DFT results

r2SCAN+rVV10 run on amorphous SiO₂ functionalized with 4.1 Si-CH₃ groups per square nanometer, butanethiol adsorbed, simulation cell cross-section 1.45 nm² (remark: not checked against measurements; one patch of a glass that a learned potential made; the slab may have a lower form) finished: molecular adsorption energy (negative if bound) = -0.58 eV
r2SCAN+rVV10 run on bare Ru(0001), bis(ethylcyclopentadienyl)ruthenium adsorbed, 1.01 nm² cell (remark: crowded by its periodic images; the adsorbed molecule has a nearly broken bond) finished: molecular adsorption energy (negative if bound) = -2.63 eV